Task: estimate the HISS result for CaPd2Au4 (I4/mmm, No. 139).
Answer: D(E) averaged from about 0.4 eV below to about 0.4 eV above EF 0.229 states/eV per atom

Task: estimate the vdW-DF result for a calcium-for-magnesium substitution (Ca_{Mg}) in BaMgGa (P4/nmm, No. 129) (site fraction 1/8).
Answer: D(E) averaged from about 0.4 eV below to about 0.4 eV above EF 0.775 states/eV per atom

Q: What does mBEEF give for a ruthenium-for-rhodium substitution (Ru_{Rh}) (next to 6 Al and 3 U) in URhAl (P-62m, No. 189) (11.1% Ru doping)?
A: The D(E) averaged from about 0.4 eV below to about 0.4 eV above EF is 1.507 states/eV per atom, the spin polarisation of the electronic states near the Fermi level is 54.54 %, the net spin magnetic moment per cell is 19.4 Bohr magnetons and the maximum site-projected spin moment is 2.107 Bohr magnetons.

Q: What does GGA-PBEsol give for Pd3In7 (Im-3m, No. 229)?
A: The D(E) averaged from about 0.4 eV below to about 0.4 eV above EF is 0.253 states/eV per atom.

Task: estimate the GGA-PBEsol result for Fe2PdMn3Ni9 (Imm2, No. 44).
Answer: D(E) averaged from about 0.4 eV below to about 0.4 eV above EF 1.139 states/eV per atom, spin polarisation of the electronic states near the Fermi level -5.13 %, maximum site-projected spin moment 3.163 Bohr magnetons and energy of mixing ΔE_mix (reference states: FeMnNi3 and PdMnNi3, both in space group Imm2) -8.936 meV atom⁻¹

Q: What does r²SCAN give for Ti2MnPt2PdAl2 (P-4m2, No. 115)?
A: The D(E) averaged from about 0.4 eV below to about 0.4 eV above EF is 0.481 states/eV per atom.

Task: estimate the GGA-PBEsol result for Zn substituting for Ni (site 5 of 6) in Ni15Sn4Sb (P4/mmm) (6.67% Zn) (remark: doubtful: the average over energy may be far from the value at the Fermi level itself, and can even change the other way).
Answer: D(E) averaged from about 0.4 eV below to about 0.4 eV above EF 0.663 states/eV per atom

Task: estimate the BLYP result for a neutral Ge vacancy in CrGeO4 (I41md) (36-atom cell).
Answer: D(E) averaged from about 0.4 eV below to about 0.4 eV above EF 0.239 states/eV per atom, spin polarisation of the electronic states near the Fermi level 78.46 %, net spin magnetic moment per cell 7.999 Bohr magnetons and maximum site-projected spin moment 2.060 Bohr magnetons